First-principles data

Task: estimate the DFT-r2SCAN result for CeBa2Li2O5 in C2/m.
Answer: Li–O nearest-neighbor distance 1.84 angstrom, Ce–O nearest-neighbor distance 2.18 angstrom and Ba–O nearest-neighbor distance 2.65 angstrom

Task: estimate the DFT-r2SCAN result for In6Ti5Sc in Immm.
Answer: shortest Ti–Ti bond length 2.97 angstrom, Ti–In nearest-neighbor distance 2.99 angstrom and Sc–Ti nearest-neighbor distance 3.06 angstrom

Q: What does DFT-r2SCAN give for Li2ZnSn in Fm-3m?
A: The Li–Sn nearest-neighbor distance is 2.79 angstrom and the Li–Zn nearest-neighbor distance is 2.79 angstrom.

Q: What does r2SCAN+U+rVV10 give for MnCuRbBr6 in C2?
A: The Cu–Br nearest-neighbor distance is 2.40 angstrom, the Mn–Br nearest-neighbor distance is 2.45 angstrom and the Rb–Br nearest-neighbor distance is 3.33 angstrom.

Task: estimate the DFT-r2SCAN result for In5CdLa2 in I4/mmm.
Answer: Cd–In nearest-neighbor distance 3.36 angstrom, shortest In–In bond length 3.36 angstrom and La–In nearest-neighbor distance 3.36 angstrom

Q: What does DFT-r2SCAN give for Zn3Pt2Ni in P4/mmm?
A: The Ni–Zn nearest-neighbor distance is 2.49 angstrom and the Pt–Zn nearest-neighbor distance is 2.65 angstrom.

Task: estimate the r2SCAN+rVV10 result for Li3CmTe3 in R-3.
Answer: Li–Te nearest-neighbor distance 2.76 angstrom and nearest-neighbour distance d(Cm–Te) 3.12 angstrom

Q: What does DFT-r2SCAN give for Ga6Mn2Zr3 in Pmmn?
A: The Mn–Ga nearest-neighbor distance is 2.56 angstrom, the shortest Ga–Ga bond length is 2.59 angstrom and the Zr–Ga nearest-neighbor distance is 2.75 angstrom.

Task: estimate the r2SCAN+rVV10 result for C18H24CuN2O16S2 in P-1.
Answer: Cu–O nearest-neighbor distance 1.97 angstrom

Task: estimate the DFT-r2SCAN result for HfRhLi4O6 in C2.
Answer: Rh–O nearest-neighbor distance 2.00 angstrom, Li–O nearest-neighbor distance 2.03 angstrom and Hf–O nearest-neighbor distance 2.07 angstrom

Q: What does DFT-r2SCAN give for LaSc3Se6 in P21/m?
A: The Sc–Se nearest-neighbor distance is 2.63 angstrom and the La–Se nearest-neighbor distance is 3.03 angstrom.

Task: estimate the DFT-r2SCAN result for GaAgBa in C2/m.
Answer: shortest Ga–Ga bond length 2.56 angstrom, Ag–Ga nearest-neighbor distance 2.70 angstrom and Ba–Ag nearest-neighbor distance 3.31 angstrom

Task: estimate the DFT-r2SCAN result for Zn6NiCo in I4/mmm.
Answer: Co–Zn nearest-neighbor distance 2.49 angstrom, Ni–Zn nearest-neighbor distance 2.49 angstrom and shortest Zn–Zn bond length 2.62 angstrom

Q: What does r2SCAN+rVV10 give for C18H26N2O14S2 in P-1?
A: The H–O nearest-neighbor distance is 0.98 angstrom, the H–N nearest-neighbor distance is 1.03 angstrom, the C–H nearest-neighbor distance is 1.08 angstrom, the C–O nearest-neighbor distance is 1.24 angstrom, the shortest C–C bond length is 1.38 angstrom and the O–S nearest-neighbor distance is 1.45 angstrom.

Task: estimate the DFT-r2SCAN result for Al2MnGe in Cmcm.
Answer: Mn–Ge nearest-neighbor distance 2.42 angstrom and Mn–Al nearest-neighbor distance 2.59 angstrom

Q: What does r2SCAN+rVV10 give for Rb2HgZrCl6 in R-3?
A: The Zr–Cl nearest-neighbor distance is 2.47 angstrom, the Rb–Cl nearest-neighbor distance is 3.34 angstrom and the Hg–Cl nearest-neighbor distance is 3.36 angstrom.

Task: estimate the DFT-r2SCAN result for Y2Mg3Pd4 in P-3m1.
Answer: shortest Pd–Pd bond length 2.72 angstrom, Mg–Pd nearest-neighbor distance 2.78 angstrom and Y–Pd nearest-neighbor distance 2.89 angstrom

Q: What does DFT-r2SCAN give for RbAmO5C in P63/mmc?
A: The C–O nearest-neighbor distance is 1.29 angstrom, the Am–O nearest-neighbor distance is 1.80 angstrom and the Rb–O nearest-neighbor distance is 3.09 angstrom.

Task: estimate the r2SCAN+rVV10 result for C14H16B2FeO4 in C2/m.
Answer: H–C nearest-neighbor distance 1.08 angstrom, B–O nearest-neighbor distance 1.37 angstrom, shortest C–C bond length 1.42 angstrom and Fe–C nearest-neighbor distance 2.03 angstrom

Q: What does r2SCAN+U give for CsMgNpF6 in Imma?
A: The Mg–F nearest-neighbor distance is 1.99 angstrom, the Np–F nearest-neighbor distance is 2.35 angstrom and the Cs–F nearest-neighbor distance is 3.01 angstrom.

Task: estimate the DFT-r2SCAN result for InBi2Ba3O9 in P-3m1.
Answer: Bi–O nearest-neighbor distance 2.11 angstrom, In–O nearest-neighbor distance 2.14 angstrom and Ba–O nearest-neighbor distance 3.01 angstrom

Q: What does DFT-r2SCAN give for PtIrLa in Imma?
A: The shortest Ir–Ir bond length is 2.46 angstrom, the Ir–Pt nearest-neighbor distance is 2.53 angstrom and the La–Ir nearest-neighbor distance is 3.22 angstrom.

Q: What does r2SCAN+U give for MnTa2P6O21 in P21/c?
A: The P–O nearest-neighbor distance is 1.47 angstrom, the Ta–O nearest-neighbor distance is 1.95 angstrom and the Mn–O nearest-neighbor distance is 2.12 angstrom.

Q: What does r2SCAN+rVV10 give for C9H12CuN4O4 in P-1?
A: The O–H nearest-neighbor distance is 0.97 angstrom, the C–H nearest-neighbor distance is 1.08 angstrom, the C–O nearest-neighbor distance is 1.25 angstrom, the C–N nearest-neighbor distance is 1.33 angstrom and the Cu–N nearest-neighbor distance is 1.96 angstrom.